Simulation summary

crystal & case & theory & remark & effective electron–electron correlation energy U [eV] \\
\hline
interstitial O in amorphous InGaZnO4 & at a site where it rests at charge 0 as a peroxide ion, with O bonded to Ga at 1.96 Å, Zn at 2.07 Å, In at 2.38 Å, and O bonded to Ga at 2.05 Å, Ga at 2.12 Å, In at 2.38 Å & HSE06 (relaxed in HSE06) & a learned potential made the glass; not checked against measurements, and a related check on crystals missed; one site in one model; includes a lasting rearrangement of the glass & -0.75 \\